WCoB [Pnma] | r²SCAN | ΔHf -0.4 eV/atom
tetragonal BaLa4Cu4FeO13 [P4/m] | r²SCAN | ΔHf -2.4 eV/atom